At the r²SCAN+rVV10 with HSE06 band edges level, a Ge_P center in NaP₁₅ (space group P1̄) (Wyckoff position 2i (0.34, 0.69, 0.93), at the chemical potential limit that most favours the defect) (remark: further charges may be stable) shows a formation energy (E_F = E_g/2) of 0.73 eV.
According to r²SCAN with HSE06 band edges, a Nᵢ center in chalcopyrite ZnSnN₂ (space group I4̄2d) (chemical potentials set by the host's decomposition products) (remark: further charges may be stable) has a formation energy (E_F = E_g/2) of 2.78 eV.
At the r²SCAN with HSE06 band edges level, an O_N center in BaSi₆ON₈ (space group Imm2) (4c site at fractional coordinates (0.23, 0, 0.44), growth optimized for forming this defect) shows a formation energy (E_F = E_g/2) of 0.14 eV.
According to r²SCAN with HSE06 band edges, a Cl_O center in RbTmP₄O₁₂ (space group P2₁/c) (Wyckoff site 4e at 0.16, 0.71, 0.1, growth conditions giving the lowest defect formation energy) has a formation energy (E_F = E_g/2) of 1.62 eV.
At the r²SCAN with HSE06 band edges level, a V_O center in CaO₂ (space group C2/c) (chemical potentials set by the host's decomposition products) shows a formation energy (E_F = E_g/2) of 0.35 eV.
At the r²SCAN with HSE06 band edges level, a Hᵢ center in ScSe₂ (space group C2/m) (in the growth environment that most promotes this defect) shows a formation energy (E_F = E_g/2) of 1.35 eV.
According to r²SCAN with HSE06 band edges, a C_O center in parawollastonite (CaSiO₃) (Wyckoff site 4e at 0.27, 0.12, 0.39, growth conditions giving the lowest defect formation energy) has a formation energy (E_F = E_g/2) of 3.84 eV.
According to r²SCAN with HSE06 band edges, a Sn_Ge center in ordered Ge₀.₃₁₂₅Si₀.₆₈₇₅ (space group P1) (Wyck. 1a, frac. coords. 0.49 0.43 0.69, most defect-favoring growth limit) has a formation energy (E_F = E_g/2) of 0.44 eV.
According to r²SCAN with HSE06 band edges, a Li_Hg center in AgHg₂BS₄ (space group Pmn2₁) (in the growth environment that most promotes this defect) has a formation energy (E_F = E_g/2) of 0.11 eV.
According to r²SCAN with HSE06 band edges, a P_Si center in NaCaSiO₃(OH) (space group P2₁) (in the growth environment that most promotes this defect) has a formation energy (E_F = E_g/2) of 0.70 eV.
At the r²SCAN with HSE06 band edges level, a N_O center in Bi₆MgO₈(SO₄)₂ (space group C2) (4c site at fractional coordinates (0.12, 0.68, 0.17), growth optimized for forming this defect) shows a formation energy (E_F = E_g/2) of 2.71 eV.
At the r²SCAN with HSE06 band edges level, an Irᵢ center in Ir₂S₃ (space group Pbcn) (in the growth environment that most promotes this defect) shows a formation energy (E_F = E_g/2) of 5.20 eV.
According to r²SCAN with HSE06 band edges, an Er_Ca center in CaGe(BO₃)₂ (space group R3̄) (in the growth environment that most promotes this defect) has a formation energy (E_F = E_g/2) of 0.26 eV.
According to r²SCAN+rVV10 with HSE06 band edges, Se vacancy in antifluorite Na2Se (space group Fm-3m) (in the growth that favours it most) (remark: further charges may be stable) has a formation energy (E_F = E_g/2) of -0.03 eV.
At the r²SCAN with HSE06 band edges level, vanadium substituting for Ca in Ca₃SiO (space group Imma) (8g site at (0.25, 0.52, 0.25), under growth conditions most favorable to the defect) shows a formation energy (E_F = E_g/2) of 1.92 eV.
At the r²SCAN with HSE06 band edges level, Sr vacancy in SrMg2N2 (space group P-3m1) (in the growth that favours it most) (remark: further charges may be stable) shows a formation energy (E_F = E_g/2) of 2.68 eV.
According to r²SCAN with HSE06 band edges, a V_Si center in β-SiC (in the growth environment that most promotes this defect) (remark: further charges may be stable) has a formation energy (E_F = E_g/2) of 5.27 eV.
According to r²SCAN with HSE06 band edges, Ga on Cu's site in CuGaOS (space group P21/c) (in the growth that favours it most) (remark: further charges may be stable) has a formation energy (E_F = E_g/2) of 2.22 eV.
According to r²SCAN with HSE06 band edges, an Oᵢ center in Bi₂Mo₃O₁₂ (space group P2₁/c) (in the growth environment that most promotes this defect) (remark: further charges may be stable) has a formation energy (E_F = E_g/2) of 2.38 eV.
At the r²SCAN with HSE06 band edges level, a Baᵢ center in β-BaZrF₆ (in the growth environment that most promotes this defect) (remark: further charges may be stable) shows a formation energy (E_F = E_g/2) of -0.20 eV.
At the r²SCAN with HSE06 band edges level, a Dy_La center in monoclinic LaTaO₄ (in the growth environment that most promotes this defect) (remark: further charges may be stable) shows a formation energy (E_F = E_g/2) of 0.48 eV.
At the r²SCAN with HSE06 band edges level, a Ge_Si center in C40 WSi₂ (in the growth environment that most promotes this defect) shows a formation energy (E_F = E_g/2) of 0.74 eV.
According to r²SCAN with HSE06 band edges, a Cl_O center in MoO₃ (space group P6₃/m) (Wyckoff site 6h, x = 0.01, y = 0.28, z = 0.25, in equilibrium with the competing phases the compound would decompose into) (remark: further charges may be stable) has a formation energy (E_F = E_g/2) of 1.58 eV.
At the r²SCAN with HSE06 band edges level, a F_O center in La₃CoWO₆S₃ (space group P6₃/m) (in the growth environment that most promotes this defect) (remark: further charges may be stable) shows a formation energy (E_F = E_g/2) of 0.37 eV.